First-principles data

r2SCAN+rVV10 predicts that 70.1ZnO·29.9In2O3 glass (remark: a learned potential made the glass) has a ρ of 6.273 g/cm3, a Young's modulus of 99.0 GPa, a mean coordination of the cations of 4.79, an avg. bond length of 2.076 Å and a formation energy relative to the pure elements of -1.65 eV per atom.
r2SCAN+rVV10 predicts that 74.9SnO2·17Ga2O3·8.2GeO2 glass (remark: a learned potential made the glass) has a ρ of 6.163 g/cm3, a Young's modulus of 125 GPa, a mean coordination of the cations of 5.47, an avg. bond length of 2.015 Å and a formation energy relative to the pure elements of -1.80 eV per atom.
DFT (r2SCAN) predicts that Mo72Ni16Nb12 glass (remark: a learned potential made the glass) has a ρ of 9.636 g/cm3, a mean coordination of 12.7, an avg. bond length of 2.839 Å and a formation energy relative to the pure elements of 0.229 eV per atom.
r2SCAN+rVV10 gives 66.3HfO2·12.4La2O3·21.3TiO2 glass (remark: a learned potential made the glass) a ρ of 7.661 g/cm3, a Young's modulus of 119 GPa, a mean coordination of the cations of 6.38, an avg. bond length of 2.178 Å and a formation energy relative to the pure elements of -3.69 eV per atom.
r2SCAN+rVV10 gives amorphous Zn68Sn32 oxide (remark: a learned potential made the glass) a ρ of 6.183 g/cm3, a Young's modulus of 117 GPa, a mean coordination of the cations of 4.87, an avg. bond length of 2.029 Å and a formation energy relative to the pure elements of -1.65 eV per atom.
r2SCAN+rVV10 gives 28.1Al2O3·51.9HfO2·20Ta2O5 glass (remark: a learned potential made the glass) a ρ of 7.028 g/cm3, a Young's modulus of 130 GPa, a mean coordination of the cations of 5.57, an avg. bond length of 1.977 Å and a formation energy relative to the pure elements of -3.33 eV per atom.
r2SCAN+rVV10 gives 37Al2O3·63ZrO2 glass (remark: a learned potential made the glass) a ρ of 4.495 g/cm3, a Young's modulus of 154 GPa, a mean coordination of the cations of 5.59, an avg. bond length of 1.993 Å and a formation energy relative to the pure elements of -3.44 eV per atom.
r2SCAN+rVV10 predicts that 53HfO2·47TiO2 glass (remark: a learned potential made the glass) has a ρ of 7.041 g/cm3, a Young's modulus of 142 GPa, a mean coordination of the cations of 6.14, an avg. bond length of 2.037 Å and a formation energy relative to the pure elements of -3.53 eV per atom.
r2SCAN+rVV10 gives Al0.38Hf0.33Si0.29O1.061N0.499 glass (remark: a learned potential made the glass) a ρ of 5.487 g/cm3, a Young's modulus of 151 GPa, a mean coordination of the cations of 4.77, an avg. bond length of 1.920 Å and a formation energy relative to the pure elements of -2.63 eV per atom.
DFT (r2SCAN) gives Mo60N40 glass (remark: a learned potential made the glass) a ρ of 8.606 g/cm3, a mean coordination of 9.09, an avg. bond length of 2.551 Å and a formation energy relative to the pure elements of -0.196 eV per atom.
r2SCAN+rVV10 predicts that 67.1SiO2·9.2La2O3·17.3TiO2·6.4B2O3 glass (remark: a learned potential made the glass) has a ρ of 3.189 g/cm3, a Young's modulus of 64.8 GPa, a mean coordination of the cations of 4.54, an avg. bond length of 1.883 Å and a formation energy relative to the pure elements of -3.10 eV per atom.
r2SCAN+rVV10 predicts that 36.1B2O3·42.2CaO·21.8SiO2 glass (remark: a learned potential made the glass) has a ρ of 2.507 g/cm3, a Young's modulus of 58.9 GPa, a mean coordination of the cations of 4.31, an avg. bond length of 1.891 Å and a formation energy relative to the pure elements of -2.89 eV per atom.
DFT (r2SCAN) gives Co75Fe14Y11 glass (remark: a learned potential made the glass) a ρ of 7.860 g/cm3, a mean coordination of 12.4, an avg. bond length of 2.636 Å and a formation energy relative to the pure elements of 0.0295 eV per atom.
r2SCAN+rVV10 gives 60.2ZrO2·20.5Al2O3·19.3HfO2 glass (remark: a learned potential made the glass) a ρ of 5.643 g/cm3, a Young's modulus of 151 GPa, a mean coordination of the cations of 5.97, an avg. bond length of 2.045 Å and a formation energy relative to the pure elements of -3.55 eV per atom.
r2SCAN+rVV10 predicts that 48.8Al2O3·40SiO2·11.2B2O3 glass (remark: a learned potential made the glass) has a ρ of 2.719 g/cm3, a Young's modulus of 106 GPa, a mean coordination of the cations of 4.18, an avg. bond length of 1.718 Å and a formation energy relative to the pure elements of -3.02 eV per atom.
r2SCAN+rVV10 predicts that 66.2SnO2·25In2O3·8.8ZnO glass (remark: a learned potential made the glass) has a ρ of 6.629 g/cm3, a Young's modulus of 110 GPa, a mean coordination of the cations of 5.71, an avg. bond length of 2.102 Å and a formation energy relative to the pure elements of -1.75 eV per atom.